Computed values

## SiTaTe [P4/nmm], neutral Si-on-Te antisite, cell size N_atoms = 24
HSE06 results
near-Fermi-level density of states (DOS, window half-width ≈ 0.4 eV): 0.355 states/eV per atom

## RuTlF6 [R-3]
HSE06 results
calculated maximum bandgap in the neighbourhood of the Fermi energy: 2.687 eV
calculated HOMO-LUMO gap: 2.687 eV
maximum atom-resolved spin moment: 1.903 μB

## BaCu2O2 [I41/amd], H substituting for O, 25% H
r²SCAN results
unit-cell edge length a: 5.734 angstrom
c-axis length: 10.06 angstrom
average bond length at the dopant site (2 nearest neighbors): 1.659 angstrom
ΔV/V (per-atom volumes): 0.305 %

## Hf3Ti2W [Cmmm]
r2SCAN+SOC results
ΔEf: 0.12 eV/atom

## Ag3FO4S [P-43m], Na-for-Ag substitution, 1-in-12 replacement
HSE06 results
substitution energy E_sub: -3.33 eV

## La8Ge5Bi [I-4]
rev-vdW-DF2 results
near-Fermi-level density of states (DOS, window half-width ≈ 0.4 eV): 0.675 states/eV per atom

## AuAgIn [I4mm], (110) surface, 15.2 Å film
MVS results
vacuum work function: 4.38 eV

## AuCu4Sn [F-43m]
HSEsol results
near-Fermi-level density of states (DOS, window half-width ≈ 0.4 eV): 0.318 states/eV per atom